Simulation summary

r2SCAN run on ordered KNaS0.5Se0.5 [P4mm], neutral K vacancy (13-fold site), 24-atom simulation cell, with respect to the elemental phases finished: ΔEf = 3.28 eV
r2SCAN+SOC run on BiZn3Pd12 [P4/mmm], neutral Zn vacancy (site 1 of 2), 32-atom simulation cell, with respect to the elemental phases (remark: doubtful: it includes the strain energy of another functional's geometry) finished: ΔEf = 2.44 eV
PBEsol run on In3AlN2P2 [P3m1], neutral P vacancy (next to 3 Al and 1 In), 32-atom cell, from the pure elements finished: ΔEf = 3.19 eV
vdW-DF3-opt1 run on Y6Si2PTe3 [C2/m], neutral C interstitial, 36-atom cell, from the pure elements (remark: doubtful: it includes the strain energy of another functional's geometry) finished: ΔEf = 2.04 eV
PBEsol+D3(BJ) run on Al3P2As [P3m1], neutral As vacancy, 24-atom simulation cell, with respect to the elemental phases (remark: doubtful: it includes the strain energy of another functional's geometry) finished: ΔEf = 3.98 eV
OFR2 run on ordered Sn0.4Ge0.6 [Cm], neutral O at an interstitial site, Sn-rich case, periodic cell with 30 atoms (remark: doubtful: it includes the strain energy of another functional's geometry) finished: ΔEf = -1.73 eV
r2SCAN+D3(BJ) run on Cu13Au3 [Amm2], neutral Au vacancy (next to 1 Au and 11 Cu), Au-rich case, periodic cell with 32 atoms finished: ΔEf = 1.61 eV
rMS-RPBEl run on GaIn2Sb3 [P3m1], neutral In vacancy (site 3 of 4), 36-atom simulation cell, with respect to the elemental phases (remark: doubtful: it includes the strain energy of another functional's geometry) finished: ΔEf = 2.01 eV
PET-MAD-S 1.6 (machine-learned potential) run on Ni7PdGeSi7 [Pm], neutral Si vacancy (site 4 of 7), 32-atom simulation cell, with respect to the elemental phases finished: ΔEf = 1.48 eV
r2SCAN+SOC run on PtIrGe2 [P2_1/m], neutral Ge vacancy (6-fold site), 32-atom simulation cell, with respect to the elemental phases (remark: doubtful: it includes the strain energy of another functional's geometry) finished: ΔEf = 2.73 eV
vdW-DF-C09 run on Ga3LaMg4 [P4/mmm], neutral Ga vacancy (9-fold site), 32-atom simulation cell, with respect to the elemental phases (remark: doubtful: it includes the strain energy of another functional's geometry) finished: ΔEf = 1.85 eV
WC run on La2BaSe3 [P-3m1], neutral Se vacancy (next to 3 Ba and 3 La), 24-atom simulation cell, with respect to the elemental phases (remark: doubtful: it includes the strain energy of another functional's geometry) finished: ΔEf = 5.09 eV
r2SCAN run on Ru2YbSi2 [I4/mmm], neutral Ru vacancy, 25-atom simulation cell, with respect to the elemental phases (remark: doubtful) finished: ΔEf = 2.42 eV
r2SCAN run on PtKRbTe2 [Imm2], neutral Rb vacancy, 40-atom simulation cell, with respect to the elemental phases finished: ΔEf = 2.45 eV
SevenNet-0 (machine-learned potential) run on PdRbCsS2 [Imm2], neutral Rb interstitial, 35-atom simulation cell, with respect to the elemental phases finished: ΔEf = 1.08 eV
r2SCAN run on GaPt5P [P4/mmm], neutral Pt interstitial, 28-atom simulation cell, with respect to the elemental phases finished: ΔEf = 3.04 eV
LDA run on Ni5AgTe8 [I-4m2], neutral Ni vacancy (6-fold site), 28-atom simulation cell, with respect to the elemental phases finished: ΔEf = 1.07 eV
PBEsol run on Ir5Ge7 [I4mm], neutral Ge vacancy (5-fold site), Ge-rich case, periodic cell with 36 atoms finished: ΔEf = 2.72 eV
vdW-DF3-opt1 run on ordered Hf0.75Ti0.25Ir3 [P4/mmm], neutral C at an interstitial site, 32-atom simulation cell, with respect to the elemental phases (remark: doubtful: it includes the strain energy of another functional's geometry) finished: ΔEf = 0.11 eV
PBEsol run on ordered LuSe0.75S0.25 [Pm-3m], neutral S-on-Se antisite defect, 32-atom simulation cell, with respect to the elemental phases finished: ΔEf = -0.78 eV
optB86b-vdW run on Al5As3Sb2 [R3m], neutral Al-on-Sb antisite (site 2 of 2), 40-atom cell, from the pure elements (remark: doubtful: it includes the strain energy of another functional's geometry) finished: ΔEf = 1.76 eV
r2SCAN+rVV10 run on MnYGe [Pnma], neutral Y vacancy, 24-atom simulation cell, with respect to the elemental phases (remark: doubtful: it includes the strain energy of another functional's geometry) finished: ΔEf = 3.26 eV
r2SCAN run on Pt2Pd7 [P-62m], neutral Pt vacancy, 27-atom cell, Pd-rich finished: ΔEf = 1.37 eV
r2SCAN run on Fe4MoMg [F-43m], neutral Mg vacancy, 24-atom simulation cell, with respect to the elemental phases (remark: doubtful) finished: ΔEf = 2.69 eV
WC run on AlZn3Pt4Sr2 [P-4m2], neutral Zn-on-Pt antisite defect (site 1 of 3), 40-atom simulation cell, with respect to the elemental phases (remark: doubtful: it includes the strain energy of another functional's geometry) finished: ΔEf = 1.19 eV
SCAN+rVV10 run on Sn2HfS2Se4, neutral Se vacancy (next to 2 Hf and 1 Sn) in a sheet, 27-atom simulation cell, with respect to the elemental phases (remark: doubtful: it includes the strain energy of another functional's geometry) finished: ΔEf = 1.74 eV
HSE06 run on Au6La [C2/c], neutral Au vacancy (site 1 of 3), Au-rich case, periodic cell with 28 atoms (remark: doubtful: it includes the strain energy of another functional's geometry) finished: ΔEf = 0.80 eV
HSE06 run on Ga2InY5 [I4/mcm], neutral O at an interstitial site, 32-atom simulation cell, with respect to the elemental phases (remark: doubtful: it includes the strain energy of another functional's geometry) finished: ΔEf = -6.33 eV
HSE06 run on Al4In2P5Sb [P3m1], neutral Al vacancy (site 4 of 4), 36-atom simulation cell, with respect to the elemental phases (remark: doubtful: it includes the strain energy of another functional's geometry) finished: ΔEf = 5.12 eV
r2SCAN run on PbTi2O5 [Pmmn], neutral O vacancy (2-fold site), 32-atom cell, from the pure elements finished: ΔEf = 5.75 eV
SCAN+rVV10 run on MoNb2Se6 [P-1], neutral Nb interstitial, 36-atom simulation cell, with respect to the elemental phases (remark: doubtful: it includes the strain energy of another functional's geometry) finished: ΔEf = 0.13 eV
HSE06 run on NiIrCa [C2/m], neutral Ir vacancy, 36-atom simulation cell, with respect to the elemental phases (remark: doubtful: it includes the strain energy of another functional's geometry) finished: ΔEf = 1.89 eV